Simulation summary

When TaFe2B (space group Cmcm, No. 63) is calculated with DFT (r2SCAN), the net moment is 0.00 μB per atom.
We ran DFT (r2SCAN) on La6C3F2 (space group C2/m, No. 12) and found that its nearest neighbours (La–C) is 2.58 Å and its nearest neighbours (La–F) is 2.79 Å.
We ran DFT (r2SCAN) on Zr5Co (space group Cm, No. 8) and found that its electrons per atom (filled shells, Zr 4d) is 3.1, its band centre from the Fermi level (filled shells, Zr 4d) is -1.52 eV, its electrons per atom (filled shells, Co 3d) is 7.8 and its band centre from the Fermi level (filled shells, Co 3d) is -2.10 eV.
We ran DFT (r2SCAN) on YCo2SnC (space group Cmcm, No. 63) and found that its interband ε2 (3 eV) is 12 and its interband ε2 (5 eV) is 8.4.
When Ba3Rh2Zn (space group P21/c) is calculated with DFT (r2SCAN), the states at the Fermi level is 0.33 per eV per atom.
Experiment gives CoCO3 (R-3c) a bulk modulus of 125 GPa. Experiment gives CoCO3 (cobalticalcite, R-3c) a density of 4.215 g/cm³ (299 K, X-ray cell volume). When CoCO3 (space group Pnma, No. 62) is calculated with r2SCAN+U, the shear modulus is 51.3 GPa, the Young's modulus is 136 GPa, the Poisson ratio is 0.32, the density is 4.08 g/cm³, the hydrostatic bulk modulus is 125 GPa and the universal anisotropy index is 0.52.
When VS2Br2 (space group P-1, No. 2) is calculated with r2SCAN+rVV10 shifted to the HSE06 gap, the refractive index at 589 nm (nearly perpendicular to the ab plane) is 2.50, the refractive index at 589 nm (at 28° from b) is 2.68 and the refractive index at 589 nm (at 59° from a) is 2.77.
We ran DFT (r2SCAN) on Pt3AuSn6 (space group R-3m, No. 166) and found that its shear modulus is 27.2 GPa, its Young's modulus is 75.0 GPa, its Poisson ratio is 0.38, its density is 11.1 g/cm³, its hydrostatic bulk modulus is 104 GPa and its universal anisotropy index is 1.0.
We ran DFT (r2SCAN) on triclinic RbNbO3 and found that its energy of formation is -2.73 eV per atom.
We ran hybrid DFT (HSE06) on K2VF5·H2O (space group C2/c, No. 15) and found that its calculated band gap is 3.58 eV.
When CaMg3In4 (space group P4/mmm, No. 123) is calculated with DFT (r2SCAN), the nearest neighbours (Mg–In) is 3.07 Å and the nearest neighbours (Ca–In) is 3.24 Å.
When Sc3MgIr8 (space group P3m1, No. 156) is calculated with DFT (r2SCAN), the mean Bader basin volume (Sc) is 10.6 Å³, the mean Bader basin volume (Mg) is 5.8 Å³ and the mean Bader basin volume (Ir) is 20.0 Å³.
We ran DFT (r2SCAN) on Ca2InSn2 (space group P4/mbm) and found that its electrons per atom (filled shells, In 5s) is 1.3, its band centre from the Fermi level (filled shells, In 5s) is -5.53 eV, its electrons per atom (filled shells, In 5p) is 2.4, its band centre from the Fermi level (filled shells, In 5p) is -2.64 eV, its electrons per atom (filled shells, Sn 5s) is 1.5 and its band centre from the Fermi level (filled shells, Sn 5s) is -7.38 eV.
We ran r2SCAN+rVV10 shifted to the HSE06 gap on C10H8Br2CuN2 (space group C2/c, No. 15) and found that its onset of direct absorption at 1 per μm is 3.06 eV, its calculated onset above band gap is 0.19 eV, its onset of direct absorption at 10 per μm is 4.34 eV, its direct absorption at 589 nm is 0.00 per μm and its efficiency of an ideal solar cell 0.5 μm thick by direct absorption is 3.1 %.
When NaCaB5O9 (space group P2_1/c, No. 14) is calculated with DFT (r2SCAN), the hole mass (along b) is 6.4 m_e, the hole mass (at 19° from the normal to the bc plane) is 11 m_e and the hole mass (at 19° from c) is 16 m_e.
When Pt2Bi3Te (space group P2_1, No. 4) is calculated with r2SCAN+rVV10, the nearest neighbours (Pt–Te) is 2.73 Å and the nearest neighbours (Pt–Bi) is 2.77 Å.
When Sc6ZnSb2 (space group P-62m, No. 189) is calculated with DFT (r2SCAN), the states at Fermi level with spin-orbit coupling is 0.53 per eV per atom.
We ran DFT (r2SCAN) on Ag3RuF8 (space group C222, No. 21) and found that its states at the Fermi level is 0.14 per eV per atom.
When KGeSb (space group R3m) is calculated with r2SCAN+rVV10, the energy above hull is 38 meV/atom, the cohesive energy is 2.93 eV/atom, the density is 4.10 g/cm³ and the formation energy with spin-orbit coupling is -0.340 eV/atom.
We ran DFT (r2SCAN) on Sc2HfZr3N6 (space group C2/m, No. 12) and found that its interband ε2 (0.5 eV) is 25, its interband ε2 (0.75 eV) is 29, its interband ε2 (1 eV) is 12, its interband ε2 (1.25 eV) is 4.9, its interband ε2 (1.5 eV) is 2.5 and its interband ε2 (2 eV) is 0.96.
We ran r2SCAN+rVV10 on La5SeS4 (space group Immm) and found that its elastic constant (C11) is 137 GPa, its elastic constant (C12) is 24.3 GPa, its elastic constant (C13) is 92.2 GPa, its elastic constant (C22) is 207 GPa, its elastic constant (C23) is 24.4 GPa and its elastic constant (C33) is 137 GPa.
When PdIrVS4 (space group Imma, No. 74) is calculated with DFT (r2SCAN), the magnetisation is 0.16 T and the spin polarisation at Fermi level is 22 %.
When Y2Zn6Sn3 (space group P-62m, No. 189) is calculated with DFT (r2SCAN), the field gradient Vzz (Y) is -3.01 ×10²¹ V/m², the field gradient's asymmetry (Y) is 0.00, the field gradient Vzz (Sn) is 6.56 ×10²¹ V/m² and the field gradient's asymmetry (Sn) is 0.22.
We ran DFT (r2SCAN) on TiMo (space group Amm2, No. 38) and found that its width of hyperbolic range is 0.00 eV and its mean interband ε2 from 800 to 2500 nm is 67.